Simulation summary

Formula, System, Functional, Remark, Result
(111)-oriented polar orthorhombic HfO2 (space group Pca2_1) between short-circuited (0001)-oriented ruthenium electrodes, "6 cation planes thick, hcp Ru strained to fit the film, abrupt single-domain model, polarization counted from cubic fluorite, polarized from bottom to top, with one O vacancy just above cation plane 1 from the bottom (by its place in the cubic fluorite), on a site that is threefold in the bulk, one per 45 Å², neutral cell", PBEsol with a finer k-mesh on r2SCAN+rVV10 geometries, "not checked against measurements; the vacancy moved to another sort of site, and these values are for that one", "vacancy formation energy (relative to O2 at 0 K, uncorrected) 3.52 eV"
(111)-oriented polar orthorhombic ZrO2 (space group Pca2_1) between short-circuited (0001)-oriented ruthenium electrodes, "6 cation planes thick, hcp Ru strained to fit the film, abrupt single-domain model, polarization counted from cubic fluorite, polarized from bottom to top, with one O vacancy just under cation plane 3 from the bottom (by its place in the cubic fluorite), on a site that is threefold in the bulk, one per 46 Å², neutral cell", LDA on r2SCAN+rVV10 geometries, not checked against measurements; includes a change in the film far from the defect, "vacancy formation energy (relative to O2 at 0 K, uncorrected) 6.21 eV"
Al(111)/w-Al0.67Sc0.33N(0001)/Al(111) capacitor in short circuit, "8 cation planes thick, ordered alloy with zigzag chains of the rarer cation, fcc Al strained to fit the film, abrupt single-domain model, polarized from bottom to top, with one N vacancy in the layer of cation plane 5 from the bottom, one per 55 Å², neutral cell", PBEsol on r2SCAN+rVV10 geometries, not checked against measurements; an electrode reconstructed, "vacancy formation energy (relative to N2 at 0 K, uncorrected) 4.43 eV"
FE Hf0.5Zr0.5O2(111) (Pca2_1) between (111)-oriented platinum plates with no voltage across them, "6 cation planes thick, ordered alloy, fcc Pt strained to fit the film, abrupt single-domain model, polarization counted from cubic fluorite, polarized from bottom to top, with one O vacancy just above cation plane 1 from the bottom (by its place in the cubic fluorite), on a site that is threefold in the bulk, one per 45 Å², neutral cell", r2SCAN+rVV10, "not checked against measurements; an electrode reconstructed; the vacancy moved to another sort of site, and these values are for that one; includes a slide or shear of the stack", "vacancy formation energy (relative to O2 at 0 K, uncorrected) 2.53 eV"
Pt(111)/w-Al0.67Sc0.33N(0001)/Pt(111) capacitor in short circuit, "8 cation planes thick, ordered alloy with zigzag chains of the rarer cation, fcc Pt strained to fit the film, abrupt single-domain model, polarized from bottom to top, with one N vacancy in the layer of cation plane 6 from the bottom, one per 55 Å², neutral cell", PBEsol with a finer k-mesh on r2SCAN+rVV10 geometries, not checked against measurements, "vacancy formation energy (relative to N2 at 0 K, uncorrected) 3.56 eV"
a shorted capacitor of wurtzite AlN (0001) between RuAl(110) electrodes, "8 cation planes thick, CsCl-type RuAl strained to fit the film, abrupt single-domain model, polarized from bottom to top, with one N vacancy in the outermost layer at the bottom interface, one per 83 Å², neutral cell", spin-polarized r2SCAN+rVV10 on geometries relaxed without spin, not checked against measurements; the electrode is strained by up to 6.2%; an electrode reconstructed, "vacancy formation energy (relative to N2 at 0 K, uncorrected) 2.48 eV"